Calculated properties

BEEF-vdW on rev-vdW-DF2 geometries gives an ordered monolayer of the thiol C11H22S (R-SH → RS* + H*, R = undec-10-enyl, H* on a surface anion) on clean monoclinic WO3(001) (1.84 molecules/nm², 1 per cell) (remark: this kind of calculation missed its lab check; such changes were mostly too negative; protons moved, so the layer isn't quite the equation's product) a coating-induced work function change Δφ from the vacuum level shift under flat-band conditions of -1.14 eV. BEEF-vdW on rev-vdW-DF2 geometries predicts that an ordered monolayer of the thiol C12H26S (R-SH → RS* + ½ H2, R = dodecyl) on clean Pt(111) (remark: not checked against measurements; a small difference, which magnifies errors) has a grafting energy per additional molecule between grafting densities of 3.75 and 4.28 nm⁻² (negative = favourable) of -1.4 eV and a grafting energy per additional molecule between grafting densities of 4.28 and 5.00 nm⁻² (negative = favourable) of -0.1 eV.